Calculated properties

W$_{2}$MoSe$_{9}$ (space group Cmmm) was studied in LAK (remark: doubtful: it includes the strain energy of another functional's geometry), where its ΔE$_{f}$ equals 0.3 eV atom⁻¹.
AsP$_{2}$ (space group Pa$\bar{3}$) was studied in PBE+D3(BJ), where its ΔE$_{f}$ equals 0.2 eV atom⁻¹.
Within PBEsol, Sc$_{2}$Eu$_{2}$CAs$_{2}$ (space group P$\bar{6}$m2) is found to have a ΔE$_{f}$ of -0.6 eV atom⁻¹.
Within LDA, NiRu$_{2}$ (space group P$\bar{3}$m1) is found to have a ΔE$_{f}$ of 0.2 eV atom⁻¹.
B4NAs3 (space group Pmm2) was studied in PBE+D3 (remark: doubtful: it includes the strain energy of another functional's geometry), where its ΔE$_{f}$ equals 0.0 eV atom⁻¹.
Mg2CdZnO4 (space group P4/mmm) was studied in revTPSS (remark: doubtful: it includes the strain energy of another functional's geometry), where its ΔE$_{f}$ equals -1.9 eV atom⁻¹.
Within PET-OMat-S (machine-learned potential), GeC$_{5}$Si$_{2}$ (space group Cm) is found to have a ΔE$_{f}$ of 0.3 eV atom⁻¹.
Within PBE+D3(BJ), ordered In$_{0.5}$Ga$_{0.5}$Se$_{0.5}$Te$_{0.5}$ (space group P3m1) is found to have a ΔE$_{f}$ of -0.4 eV atom⁻¹.
Within PBEsol, cubic KLaTiNbO6 (space group F-43m) is found to have a ΔE$_{f}$ of -3.0 eV atom⁻¹.
Within PBE, ordered Hf$_{0.25}$Ti$_{0.75}$Si (space group Pmmm) is found to have a ΔE$_{f}$ of -0.5 eV atom⁻¹.
Within LAK, BaLi9Co2 (space group P6/mmm) (remark: doubtful: it includes the strain energy of another functional's geometry) is found to have a ΔE$_{f}$ of 0.3 eV atom⁻¹.
Within PBE+U, MnAs$_{2}$O$_{4}$ (space group P4$_{2}$/mbc) is found to have a ΔE$_{f}$ of -1.8 eV atom⁻¹.